{"formula": "Ruddlesden-Popper Sr₂CoO₄", "xc": "DFT (r2SCAN)", "remark": "the magnetic order is undecided", "magnetization M [μ_B/atom]": 0.29}
{"formula": "PtVO₄", "sg": "No. 65", "xc": "r2SCAN+U+rVV10", "magnetization M [μ_B/atom]": 0.00}
{"formula": "Mn7C3", "sg": "Pnma", "xc": "DFT (r2SCAN)", "magnetization M [μ_B/atom]": 0.00}
{"formula": "Rb2Pb2O3", "sg": "I213", "xc": "r2SCAN+rVV10", "magnetization M [μ_B/atom]": 0.00}